DFT results

FeCoPI, sheet, +1% biaxial strain in its plane by optB88-vdW (remark: doubtful) -> work function 3.22 eV
TiS2O6 (P-3m1), keeping the ZrS2O6 lattice by LDA -> computed band gap 1.70 eV